Computed values

r²SCAN + SOC run on Y6FeGa2 [P-62m] finished: MCA constant = 0.037 MJ/m³, magnetic anisotropy energy (MAE) = 0.053 meV per magnetic atom
r²SCAN + SOC run on VMnCoGe (vanadium manganese cobalt germanide) [F-43m, cubic] finished: MCA constant = -0.25 MJ/m³, magnetic anisotropy energy (MAE) = -0.037 meV per magnetic atom
r²SCAN + SOC run on Y-Co-Ag compound YCoAg [Cmcm, orthorhombic] finished: MCA constant = 0.073 MJ/m³, magnetic anisotropy energy (MAE) = 0.027 meV per magnetic atom
r²SCAN + SOC run on V-Cr-Ni compound V4Cr3Ni [Pmmm, orthorhombic] finished: MCA constant = 0.11 MJ/m³, magnetic anisotropy energy (MAE) = 0.010 meV per magnetic atom
r²SCAN + SOC run on Sc-Co-Ga compound Sc6Co5Ga [Immm, orthorhombic] finished: MCA constant = 0.022 MJ/m³, magnetic anisotropy energy (MAE) = 0.0054 meV per magnetic atom
r²SCAN + SOC run on V-Zn compound V4Zn [I4/mmm, tetragonal] finished: MCA constant = 0.0015 MJ/m³, magnetic anisotropy energy (MAE) = 0.0003 meV per magnetic atom
r²SCAN + SOC run on Ni1 P1 S1 [Pmn2_1, orthorhombic] finished: MCA constant = 0.0006 MJ/m³, magnetic anisotropy energy (MAE) = 0.0002 meV per magnetic atom, μ₀M_spin = 0.19 T
r²SCAN + SOC run on AgBi2RuO6 (silver bismuth ruthenium oxide) [R3, rhombohedral] finished: MCA constant = 0.75 MJ/m³, magnetic anisotropy energy (MAE) = 0.66 meV per magnetic atom
r²SCAN + SOC run on VNiRuPt [Pmmm] finished: MCA constant = 0.28 MJ/m³, magnetic anisotropy energy (MAE) = 0.031 meV per magnetic atom
r²SCAN + SOC run on Sc-Fe-Pd compound Sc2FePd9 [P4/mmm, tetragonal] finished: MCA constant = -0.039 MJ/m³, magnetic anisotropy energy (MAE) = -0.044 meV per magnetic atom
r²SCAN + SOC run on ScMnCoSi2 (scandium manganese cobalt silicide) [I-4m2, tetragonal] finished: MCA constant = -0.13 MJ/m³, magnetic anisotropy energy (MAE) = -0.029 meV per magnetic atom
r²SCAN + SOC run on Hf6MnSn2 [P-62m] finished: MCA constant = 0.56 MJ/m³, magnetic anisotropy energy (MAE) = 0.66 meV per magnetic atom
r²SCAN + SOC run on Co4Ni2Pd3 [C2/m] finished: MCA constant = 0.17 MJ/m³, magnetic anisotropy energy (MAE) = 0.020 meV per magnetic atom, μ₀H_a = 0.41 T, magnetic hardness parameter κ = 0.44
r²SCAN + SOC run on Y-Zr-Co compound YZr2Co3 [P4/mmm, tetragonal] finished: MCA constant = -0.083 MJ/m³, magnetic anisotropy energy (MAE) = -0.018 meV per magnetic atom
r²SCAN + SOC run on MoMnNi6 [P4/mmm] finished: MCA constant = -0.39 MJ/m³, magnetic anisotropy energy (MAE) = -0.11 meV per magnetic atom
r²SCAN + SOC run on FeRhSe4 (iron rhodium selenide) [P2_1/c, monoclinic] finished: MCA constant = 0.55 MJ/m³, magnetic anisotropy energy (MAE) = 0.38 meV per magnetic atom